Computed values

At the PBEsol+DMFT level, MgCdCoAs2O8 (P1, No. 1) shows a largest lasting moment of a d shell in the paramagnet of 2.887 μB and a largest instantaneous moment of a d shell of 2.910 μB.
At the PBEsol+DMFT level, Sc3Ni2Zn (P4/mmm, No. 123) shows a largest lasting moment of a d shell in the paramagnet of 0.066 μB, a largest instantaneous moment of a d shell of 1.017 μB and a mass enhancement of the quasiparticles of 1.111.
According to PBEsol+DMFT, Mn5Ir4 (I4/mmm, No. 139) (remark: not the ground state) has a largest lasting moment of a d shell in the paramagnet of 2.133 μB and a largest instantaneous moment of a d shell of 2.830 μB.
According to PBEsol+DMFT, TiFe5B2 (Immm, No. 71) (on the lattice of HfFe5B2) has a largest lasting moment of a d shell in the paramagnet of 1.527 μB and a largest instantaneous moment of a d shell of 2.195 μB.